{"compound": "Au-Mn-Cu compound Au₈Mn₃Cu", "space_group": "C2/m", "method": "SevenNet-0 (machine-learned potential)", "remark": "doubtful: the cell and its end members may not have kept one structure", "excess enthalpy over a mechanical mixture of I4/mmm Au₂Cu and I4/mmm Au₂Mn [meV per atom]": 3.550}
{"compound": "Au-Mn-Cu compound Au₄MnCu", "space_group": "P2/m", "method": "SevenNet-0 (machine-learned potential)", "remark": "doubtful: the cell and its end members may not have kept one structure", "excess enthalpy over a mechanical mixture of I4/mmm Au₂Cu and I4/mmm Au₂Mn [meV per atom]": 12.81}